Calculated properties

When N_Si in zinc-blende Si0.5Ge0.5 (an ordered alloy, charge 0, spin 1/2, about Td symmetry, nucleus: Ge with 4 Si at 2.40 to 2.41 Å, 8.05 Å from the atom with the most spin, mean of 12 alike) is calculated with HSE06 (remark: rough, as it's sensitive to the k-mesh; the isotropic part lacks core polarization), the smallest-magnitude principal value of the ⁷³Ge hyperfine tensor is -4.11 MHz, the intermediate-magnitude principal value of the ⁷³Ge hyperfine tensor is -4.26 MHz and the largest-magnitude principal value of the ⁷³Ge hyperfine tensor is -4.48 MHz.
We ran HSE06 on F_O in quartz-type germania (charge 0, spin 1/2, about C1 symmetry, nucleus: Ge with 3 O at 1.77 to 1.78 Å, with the most spin) (remark: this charge is never the stable one; the isotropic part lacks core polarization) and found that its smallest-magnitude principal value of the ⁷³Ge hyperfine tensor is -733 MHz, its intermediate-magnitude principal value of the ⁷³Ge hyperfine tensor is -734 MHz and its largest-magnitude principal value of the ⁷³Ge hyperfine tensor is -792 MHz.
We ran HSE06 on the (Ge_Si + O_i) complex in quartz (silicon dioxide) (P3221) (charge +1, spin 1/2, about C1 symmetry, nucleus: Ge with 4 O at 1.69 to 1.93 Å, part of the defect, 1.93 Å from the atom with the most spin) (remark: the isotropic part lacks core polarization) and found that its smallest-magnitude principal value of the ⁷³Ge hyperfine tensor is 2.81 MHz, its intermediate-magnitude principal value of the ⁷³Ge hyperfine tensor is 3.08 MHz and its largest-magnitude principal value of the ⁷³Ge hyperfine tensor is 3.14 MHz.
We ran HSE06 on v_Ge in α-germanium (at the measured lattice, charge -3, spin 1/2, about C1 symmetry, nucleus: Ge with 3 Ge at 2.49 to 2.54 Å, 3.19 Å from the atom with the most spin) (remark: probably depends on the cell's size; sensitive to the k-mesh; the isotropic part lacks core polarization) and found that its smallest-magnitude principal value of the ⁷³Ge hyperfine tensor is -138 MHz, its intermediate-magnitude principal value of the ⁷³Ge hyperfine tensor is -139 MHz and its largest-magnitude principal value of the ⁷³Ge hyperfine tensor is -153 MHz.